DFT results

mTASK run on ScFrSe₂ (space group P6₃/mmc), Se-site P (P(Se)), substitution level 1/16 finished: computed max. energy gap near EF = 1.657 eV, computed energy gap between occupied and unoccupied states = 0.599 eV
DFT-HSE06 run on ZnNiLa₂O₆ (space group C2/m), neutral La-site vacancy (V(La)), 40-atom host supercell (remark: doubtful) finished: computed max. energy gap near EF = 0.610 eV, cell spin magnetic moment = 3 μB